DFT results

r²SCAN predicts that C₃Ho₂Re₂ (No. 12) has a ρ_calc of 12.50 g cm⁻³, a formation energy with respect to competing phases of -20 meV atom⁻¹ and a DOS at the Fermi level of 0.33 per eV per atom.
r²SCAN predicts that Cu₇Ni (No. 225) has a ρ_calc of 9.27 g cm⁻³, a formation energy with respect to competing phases of 6 meV atom⁻¹, an atomization energy per atom of 3.98 eV per atom and a DOS at the Fermi level of 0.30 per eV per atom.